Simulation summary

When the aqueous-phase reaction between H3PO4 and Ge(OH)(SiH3)3 giving P(O)(OH)2(OGe(SiH3)3) and H2O (undissociated solutes at 1 mol L⁻¹ in pure water, no explicit solvent molecules) is calculated with PBE0-D3(BJ)/SMD//B3LYP-D4 (remark: checked against only a few measurements), the G(products) − G(reactants) at 25 °C is -15.4 kJ/mol.
We ran ωB97M-V/SMD//B3LYP-D4 on the aqueous reaction CH3C(O)OOH + H12OSi6 (SMILES O[SiH]1[SiH2][SiH2][SiH2][SiH2][SiH2]1) → CH3COOH + H12O2Si6 (SMILES O[SiH]1O[SiH2][SiH2][SiH2][SiH2][SiH2]1) (undissociated solutes at 1 mol L⁻¹ in pure water, no explicit solvent molecules) (remark: checked against only a few measurements) and found that its G(products) − G(reactants) at 25 °C is -517.4 kJ/mol and its electronic reaction energy is -526.4 kJ/mol.
When the aqueous reaction HOCl + H15FOSi10 (SMILES O[Si]1(F)[SiH]2[SiH2][SiH]3[SiH2][SiH]([SiH2]2)[SiH2][SiH]1[SiH2]3) → HCl + H15FO2Si10 (SMILES O[Si]1(F)O[SiH]2[SiH2][SiH]3[SiH2][SiH]([SiH2]2)[SiH2][SiH]1[SiH2]3) (undissociated solutes at 1 mol L⁻¹ in pure water, no explicit solvent molecules) is calculated with ωB97M-V/C-PCM//B3LYP-D4 (remark: checked against only a few measurements), the G(products) − G(reactants) at 25 °C is -437.0 kJ/mol.
We ran r2SCAN-D4/SMD//B3LYP-D4 on the aqueous-phase reaction between SiF2(OH)(CH3) and H3PO4 giving SiF2(OH)(OP(O)(OH)2) and CH4 (undissociated solutes at 1 mol L⁻¹ in pure water, no explicit solvent molecules) (remark: checked against only a few measurements) and found that its G(products) − G(reactants) at 25 °C is -71.0 kJ/mol.
When the aqueous reaction Si(OH)3(N(CH3)(SiH3)) + HF → SiH3(NHCH3) + SiF(OH)3 (undissociated molecules at 1 mol/L in pure water, no explicit solvent) is calculated with r2SCAN-D4/SMD//B3LYP-D4 (remark: checked against only a few measurements; the continuum hydrates HF too weakly), the G(products) − G(reactants) at 25 °C is -84.4 kJ/mol.
When the aqueous reaction HF + SiH3(OH) → SiH2F(OH) + H2 (undissociated molecules at 1 mol/L in pure water, no explicit solvent) is calculated with ωB97M-V/SMD//B3LYP-D4 (remark: checked against only a few measurements; the continuum hydrates HF too weakly), the G(products) − G(reactants) at 25 °C is -118.0 kJ/mol and the electronic reaction energy is -114.9 kJ/mol.
We ran r2SCAN-D4/SMD//B3LYP-D4 on the transformation of S(O)2(OH)(OOH) plus GeH(OH)2(SiH3) into H2SO4 plus GeH(OH)2(OSiH3) under aqueous conditions (undissociated solutes at 1 mol L⁻¹ in pure water, no explicit solvent molecules) (remark: checked against only a few measurements) and found that its G(products) − G(reactants) at 25 °C is -462.4 kJ/mol.
We ran DLPNO-CCSD(T)/CBS//B3LYP-D4 plus ωB97M-V/SMD solvation on the aqueous reaction HF + SiF3(C(SiH3)3) → SiF4 + SiH3(CH(SiH3)2) (undissociated solutes at 1 mol L⁻¹ in pure water, no explicit solvent molecules) (remark: checked against only a few measurements; the continuum hydrates HF too weakly) and found that its G(products) − G(reactants) at 25 °C is -100.3 kJ/mol.